Simulation summary

Crystal	Space group	Method	Shear modulus [GPa]	Elastic modulus (E) [GPa]
BaLa₃Te₄	R-3m	r2SCAN+rVV10	24	62
ZrMn₄Al₈	I4/mmm	DFT (r2SCAN)	82	197
Zr₆P₂O	C2/m	DFT (r2SCAN)	74	190
ordered AlSb₀.₁₂₅As₀.₈₇₅	F-43m	r2SCAN+rVV10	43	107
BaGd₂NiO₅	Immm	r2SCAN+U	70	181
Sc₂CoGe₂	P4/mbm	DFT (r2SCAN)	61	153
Y₅InSe₄	I4/m	r2SCAN+rVV10	44	111
Na₅Tm₄Si₄O₁₆F	I-4	r2SCAN+rVV10	61	158